Calculations on Na5HCl4(11-20) [R-3m, #166] (5.8 Å slab) with r2SCAN yield an E_vac − E_CBM of 1.28 eV.

With HSE06, we obtain for BeTl2SiTe4(100) [I-42m, #121] (4.2 Å slab) an E_vac − E_CBM of 4.64 eV.

Calculations on a two-dimensional crystal of AuCoF6 [P-1, #2] (1 monolayer) with rVV10 yield an E_vac − E_CBM of 7.62 eV.

With optB88-vdW, we obtain for the Y_{La} defect in a sheet of LaFI2 (1 in every 9 substituted) an E_vac − E_CBM of 3.87 eV.

Calculations on a neutral S vacancy in a sheet of Hf2TiS6 (36-atom cell) with r2SCAN yield an E_vac − E_CBM of 5.38 eV.

Calculations on PbO(001) [P2_12_12_1, #19] (13.0 Å slab) with HSE06 yield an E_vac − E_CBM of 2.46 eV.

With HISS, we obtain for the (010) surface of Cs2Cd2SPo2 [C2/m] (9.4 Å film) an E_vac − E_CBM of 2.84 eV.

With r²SCAN+rVV10, we obtain for a two-dimensional crystal of Sr2CaI6 an E_vac − E_CBM of 2.54 eV.